Computed values

With vdW-DF-C09, we obtain for Sb substituting for S (site 1 of 4) in Zn3S2Se (space group Cm) (8.33% Sb) a net μ_spin per cell of 0.974 μ_B and a maximum spin magnetic moment on a single atom of 0.425 μ_B.

With DFT (PBE), we obtain for a Vac_{In}^0 center in AlGaIn2Sb4 (space group Pmm2) (32 atoms per supercell) (remark: doubtful: the moment doesn't fit the electron count, so bands are partly filled on this k-mesh) a net μ_spin per cell of 0.533 μ_B and a maximum spin magnetic moment on a single atom of 0.038 μ_B.

Calculations on a neutral Ge vacancy in a sheet of GeSb2Se4 (28-atom cell) with rev-vdW-DF2 (remark: doubtful) yield a net μ_spin per cell of 0.218 μ_B and a maximum spin magnetic moment on a single atom of 0.033 μ_B.

Calculations on a Cl_{S} center (site 3 of 3) in Al2S3 (space group Cc) (1 out of 18) with r2SCAN meta-GGA yield a net μ_spin per cell of 1 μ_B and a maximum spin magnetic moment on a single atom of 0.240 μ_B.

Calculations on a Nb_{i}^0 center in ordered Ta1.5Nb0.5O5 (space group Amm2) (28 atoms per supercell) with DFT (PBEsol) yield a net μ_spin per cell of 1 μ_B and a maximum spin magnetic moment on a single atom of 0.519 μ_B.

With DFT (PBE), we obtain for a Li_{i}^0 center in CrLiSSe (space group R3m) (28 atoms per supercell) a net μ_spin per cell of 22 μ_B and a maximum spin magnetic moment on a single atom of 2.883 μ_B.

With DFT-LDA, we obtain for a P_{Cr}^0 center in CrPS4 (space group C2/m) (36 atoms per supercell) a net μ_spin per cell of 15 μ_B and a maximum spin magnetic moment on a single atom of 3.151 μ_B.

With revTPSS, we obtain for a Pb_{In} center in ordered InSb0.75As0.25 (space group P-43m) (1 out of 16) (remark: doubtful) a net μ_spin per cell of 0.119 μ_B and a maximum spin magnetic moment on a single atom of 0.012 μ_B.

Calculations on a Bi_{S} center (site 1 of 3) in ordered WSe1.25S0.75 (space group Cm) (1 out of 6) with PBE0 (remark: doubtful) yield a net μ_spin per cell of 0.000 μ_B and a maximum spin magnetic moment on a single atom of 0.000 μ_B.

With DFT (PBE), we obtain for a Vac_{Al}^0 center (site 2 of 2) in Al2B3N5 (space group Cm) (30 atoms per supercell) (remark: doubtful: the moment doesn't fit the electron count, so bands are partly filled on this k-mesh) a net μ_spin per cell of 1.164 μ_B and a maximum spin magnetic moment on a single atom of 0.179 μ_B.

With DFT-LDA, we obtain for a Ge_{As} center (site 2 of 5) in In7P2As5 (space group R3m) (20% Ge substitution) (remark: doubtful) a net μ_spin per cell of 0.106 μ_B and a maximum spin magnetic moment on a single atom of 0.031 μ_B.

With DFT (PBE), we obtain for a Vac_{Zr}^0 center in ZrBaO3 (space group I4/mcm) (30 atoms per supercell) a net μ_spin per cell of 4 μ_B and a maximum spin magnetic moment on a single atom of 0.459 μ_B.